TmOI (001) covered by Y3Ge5 (010) by r2SCAN+rVV10 (remark: this method failed a lab check: work of separation) => interface separation energy 0.28 J/m^2
Ti-terminated Ti2AlC (0001) (211 MAX structure) with a Re (0001) overlayer by r2SCAN+rVV10 (remark: this method failed its lab check) => work of interfacial separation per unit area 5.16 J/m^2, work of adhesion (capped at twice the metal surface energy) 5.16 J/m^2, angle of contact 52 degrees
Cu3TaSe4 (110) covered by SrRuO3 (100) by r2SCAN+rVV10 (remark: this method failed a lab check: work of separation) => interface separation energy 1.05 J/m^2
ZrGeO4 (001) covered by FeNi3 (100) by r2SCAN+rVV10 (remark: this method failed a lab check: work of separation) => interface separation energy 1.64 J/m^2